Computed values

Task: estimate the r²SCAN result for Al on Y's site next to Al on Y's site in cubic Y2O3 (space group Ia-3) (charge 0, C1 symmetry, local vibrational mode: the highest of 3, mainly a stretch of O-Al) (remark: its lab check passed, but had no case like this; the structure may be metastable in r2SCAN).
Answer: isotope shift of the harmonic wavenumber (¹⁸O in place of ¹⁶O at an O 1.82 Å from the defect's Al) -6.9 cm-1